Simulation summary

1. 1T-platinum(IV) selenide, 2D sheet, 2-layer slab: DFT (LDA) E_vac − E_CBM 4.89 eV